According to PET-MAD-S 1.6 (machine-learned potential), Ti4RuAlN2 (space group P-6m2, hexagonal) has a Hill-averaged shear modulus GH of 99.85 GPa, a VRH-averaged elastic modulus E of 251.6 GPa, a C11 of 332.4 GPa, a C12 of 73.92 GPa, a C13 of 102.9 GPa and a C33 of 349.3 GPa.
At the TM level, Hg4S3Te (space group Pmn21) (remark: doubtful: it includes the strain energy of another functional's geometry) shows an enthalpy of formation of -0.09 eV atom⁻¹.
According to optB86b-vdW, TiSe (space group P63/mmc, hexagonal) has a N(E) within ~0.2 eV of EF of 0.627 states/eV per atom and a ⟨vF⟩ of 2.523 10⁵ m/s.
According to PET-MAD-S 1.6 (machine-learned potential), RbYSTe (space group R3m) has an enthalpy of formation of -1.92 eV atom⁻¹.
According to PBEsol, Ti3TaNb2W3Al3 (space group Imm2) has an average volume per atom of 16.1 Å³/atom.
According to HSE06, HfTi2SiC4 (space group P3m1, trigonal) ((0001) in-plane biaxial strain of +0.8%) has a calculated band gap Eg of 1.46 eV.
According to GAM, Ti3MgC (space group Pm-3m, cubic) has a lowest Γ-point phonon frequency excluding acoustic modes (imaginary reported as negative) of 153.1 cm^-1.
At the EV93 level, ordered K0.5Li0.5TlO (space group Cm, monoclinic) shows an electron band mass of 0.51 m₀.
At the AK13 level, Ba3MoO6 (space group C2/m, monoclinic) ((001) in-plane biaxial strain of +1.5%) shows a relative permittivity εr (electronic contribution, averaged over directions) of 4.246 and a long-wavelength index of refraction (isotropic average) of 2.061.
According to HSE12s, SrPdZn4 (space group P-6m2, hexagonal) has a calculated band gap Eg of 0.00 eV.
According to PET-OMat-S (machine-learned potential), Y2Se3 (space group C2/m) (remark: without LO-TO splitting) has a maximum zone-center phonon frequency (no LO-TO splitting) of 214 cm^-1.
According to PBEsol+U, Mg2CdZnSe4 (space group P-42m) (on the lattice of Mg2CdZnS4) has a calculated band gap Eg of 2.13 eV.